{"formula": "Cd3GeSe5", "sg": "C222_1, #20", "case": "Ag interstitial (Ag_i)", "xc": "r2SCAN+rVV10", "binding energy (BE) of one additional Ag atom [eV]": -0.67, "change in cell volume induced by one extra silver atom [Å3]": 24.9, "change in total magnetization of the cell upon insertion of one Ag atom [μB]": 0.00}
{"formula": "defect chalcopyrite CdIn2Se4", "sg": "I-4, #82", "case": "Ag interstitial (Ag_i)", "xc": "r2SCAN+rVV10", "binding energy (BE) of one additional Ag atom [eV]": -1.10, "change in cell volume induced by one extra silver atom [Å3]": 33.9, "change in total magnetization of the cell upon insertion of one Ag atom [μB]": 0.00}